First-principles data

Formula  Symmetry  Theory  Remark  Frequency of the most unstable phonon mode [cm^-1]  Highest lattice vibrational frequency [cm^-1]  Highest zone-centre LO frequency [cm^-1]
SrInGaF6  P312, no. 149  r²SCAN  has imaginary modes  -39  510  505
Gd2NiO4  I4/mmm, no. 139  r2SCAN+U  has imaginary modes  -183  802  789